Calculated properties

When the Ca–Cd complex (Ca_Ga–Cd_Ga) in wurtzite GaN in P6_3mc (charge -1, spin 1/2, about Cs symmetry, nucleus: Ga with 4 N at 1.90 to 1.96 Å, 3.55 Å from the atom with the most spin, mean of 2 alike) is calculated with DD-PBE0 on HSE06 geometries (remark: the isotropic part lacks core polarization), the isotropic hyperfine parameter a(⁶⁹Ga) is -10.3 MHz and the b(⁶⁹Ga) (axial hf term, A∥ = a + 2b) is 0.35 MHz.